Simulation summary

AlSiO3 in P-31m | vdW-DF2 | mean atomic volume: 11 Å3/atom